Task: estimate the r²SCAN result for Ti2YSi2 (I4/mmm).
Answer: NN Si–Si separation 2.39 Å, closest Ti–Si contact distance 2.61 Å and closest Y–Si contact distance 3.08 Å

Q: What does r2SCAN+rVV10 give for Ca2SrBa3S6 (C2/m)?
A: The closest Ca–S contact distance is 2.93 Å, the closest Sr–S contact distance is 3.00 Å and the closest Ba–S contact distance is 3.10 Å.

Task: estimate the r2SCAN+rVV10 result for Na2K3I5 (Immm).
Answer: closest Na–I contact distance 3.19 Å and closest K–I contact distance 3.42 Å

Q: What does r2SCAN+U give for CrAmO3 (Pnma)?
A: The closest Cr–O contact distance is 1.97 Å and the closest Am–O contact distance is 2.35 Å.